Calculations on PtCo2 (space group Fd-3m) with DFT-PBEsol yield an enthalpy of formation of 0.02 eV per atom.
With DFT-r2SCAN, we obtain for O3SbSr (space group C2/m, no. 12) a Debye temperature from elastic wave velocities of 394.7 K.